Simulation summary

formula, space group, method, theoretical minimum direct band gap [eV], measured
TlAgTeO3, Iba2, r2SCAN+rVV10, 2.59, -
Bi3O2S2Cl, I4mm, HSE06, 1.25, -
cubic arsenic(III) oxide, -, HSE06, 5.47, band gap 4.0 eV (senarmontite type)
RbAs4O6Br, F-43m, HSE06, 2.75, -
SnP2O4F5, P4/nnc, HSE06, 5.11, -
lithium metathiogermanate, Cc, HSE06, 3.65, -
Hg3(SO4)S2, R3m, HSE06, 3.62, -
yttrium magnesium indium telluride YMgInTe3, R3m, PBE, 1.44, -
potassium lithium copper telluride K2LiCuTe2, P-4m2, HSE06, 2.23, -
gallium sesquisulfide, Cm, r2SCAN, 1.66, Ga2S3 (Cc): band gap 3.2 eV
Bi2BrCl, Cm, optB86b-vdW, 0.66, -
Sr(OH)2·H2O, Pmc21, HSE06, 6.31, -